DFT results

1. Σ51 (117)[1-10] symmetric tilt grain boundary in CsCl-type IrAl: DFT (r2SCAN) min. Al-Al interatomic distance, d_min 2.59 angstrom, shortest Al-Ir contact 2.43 angstrom, min. Ir-Ir interatomic distance, d_min 2.71 angstrom